First-principles data

PBE+D3(BJ) predicts that Cu2SbBr [P3m1, trigonal] has a crystal density of 5.849 g/cc, an average nearest-neighbor distance ⟨d_NN⟩ of 2.457 Å, a cell length a of 4.008 Å, a c of 20.13 Å and a mean first-shell distance ⟨R⟩ for the Sb site of 2.569 Å.

DFT-PBEsol predicts that FePdNi6 [P4/mmm] has a cell length a of 3.542 Å, a c of 7.047 Å, a crystal density of 9.664 g/cc, an average nearest-neighbor distance ⟨d_NN⟩ of 2.460 Å, a shortest Ni–X distance (X in the first shell) of 2.445 Å and a longest Ni–X distance (X = first-shell neighbor) of 2.552 Å.